Calculated properties

Task: estimate the PBEsol result for orthorhombic V$_5$Si in Cmmm, No. 65 (+2% (001) biaxial strain, out-of-plane dimension fixed).
Answer: density of states within about 0.2 eV of the Fermi level 0.973 states/eV per atom, energy relative to the unstrained cell 13.41 meV/atom and mean in-plane stress, positive in tension 8.431 GPa

Task: estimate the WC result for hexagonal SrNbO$_3$ in P6$_3$mc, No. 186 (at 15 gigapascals) (remark: doubtful: the k-mesh, or the interpolation on it, may be too coarse).
Answer: density of states within about 0.2 eV of the Fermi level 0.132 states/eV per atom